Y$_{2}$ZrSi$_{2}$ (P4/mbm)
functional: DFT-r2SCAN
mean Bader charge (Y): 1.51 e
mean Bader charge (Zr): 0.54 e
mean Bader charge (Si): -1.78 e

Ce2USe4 (I-42d)
functional: r2SCAN+rVV10
mean Bader charge (Ce): 1.67 e
mean Bader charge (U): 1.71 e
mean Bader charge (Se): -1.26 e